r²SCAN+rVV10 run on amorphous Si36F8O68 representing fluorosilicate glass (SiOF) with 7 at.% F, reaction Si-F + NH3 → Si-NH2 + HF of one molecule with one Si-F bond, at one 1.58 Å bond picked as typical, with the attacked Si bonded to F at 1.58, O at 1.61, O at 1.61 and O at 1.61 Å, and the leaving F to 1 Si, with the molecule beside it, before it reacts (remark: the glass is a bond-switching model) finished: Bader charge on Si at the site of attack = 3.28 e, q_Bader(leaving F) = -0.86 e, Bader charge on the N atom of the molecule = -1.29 e, q_Bader(transferred H) = 0.46 e
ωB97X-D3(BJ) run on gaseous AlH2Cl⁺, doublet, cation of: chlorodihydridoaluminium finished: vibrational zero-point energy = 0.281 eV
DFT-PBEsol run on Cu2O (Pn-3m), H migration by the interstitial mechanism, path: the lowest for long-range travel, charge +1 (remark: not checked against measurements) finished: ΔP_min, lowest principal value of the transition-state elastic dipole tensor less the orientational average of the ground-state one (P > 0 for expansion) = 0.6 eV, middle eigenvalue of ΔP = P_saddle − ⟨P_ground state⟩, with ⟨ ⟩ the average over orientations (positive for lattice expansion) = 1.3 eV, largest principal value of the saddle-point elastic dipole tensor relative to the orientationally averaged ground-state dipole tensor (positive for lattice expansion) = 1.3 eV
DFT-r2SCAN run on monoclinic HZO (Pc), nitrogen-for-oxygen substitution paired with an oxygen-site vacancy, polar orthorhombic phase, Hf and Zr in alternate (001) planes, charge +3, at a 3-fold site of O, C1 symmetry, atom: the defect's N, with 1 O, 2 Hf and 1 Zr as neighbours finished: ωE (stiffest axis, all other atoms clamped) = 703 cm-1, single-atom vibrational frequency along the axis of intermediate stiffness with all other atoms frozen = 506 cm-1, Einstein-oscillator wavenumber ν̃_E for one atom vibrating along its axis of smallest force constant in an otherwise rigid lattice = 359 cm-1
r²SCAN + T-matrix and Boltzmann transport run on w-aluminum nitride, antimony-for-aluminum substitution, defect charge +2, conc. 1E20 cm-3, w/o free-carrier scattering, directional avg. (remark: this method missed its lab check on dopants that give free carriers) finished: lattice thermal conductivity at 300 K with defect scattering from the mass difference only = 140 W m-1 K-1
LAK on r²SCAN geometries run on Ga-substituted 3C-SiC (F-43m, 1.56% of the Si sublattice, dopant concentration 7.6×10²⁰ cm⁻³), periodic dopants in charge state q = 0, undoped lattice parameters from r2SCAN, w/o SOC (remark: not checked against measurements) finished: εv − εF for the undoped host with a jellium background at matched hole concentration = 0.099 eV
DFT-PBEsol run on wz-GaN with a cation-site Sc concentration of 16.7%, single-domain (0001) epitaxial film, +2% biaxial strain, alloy modeled by one Ga40Sc8N48 SQS (remark: not checked against measurements) finished: e33 = 1.64 C m⁻², e31 = -0.33 C m⁻², e15 = -0.17 C m⁻², e31,f = -0.99 C m⁻²
DFT-r2SCAN run on a-InZnO (In:Zn = 5:1), O atom (bonded to 4 In; 2.84 Å from the defect) at interstitial H (charge +1; as a hydroxyl; nearest metals In at 2.6 Å, In at 2.7 Å, In at 2.7 Å, In at 2.8 Å and In at 3.0 Å) (remark: not checked against measurements; a learned potential made the glass; without the cell's charged background, about 0.2 eV higher per unit of positive charge; with the core hole its sign may differ) finished: initial-state contribution to the O 1s binding energy shift from the average over O atoms in the defect-free film = 0.48 eV, initial-state contribution to the O 1s binding energy shift, referenced to the same atom with no defect present = 0.08 eV